{"compound": "Ag-Zn compound AgZn5", "space_group": "P-62m", "method": "PBEsol", "remark": "doubtful", "elastic tensor component C12 [GPa]": 57.80}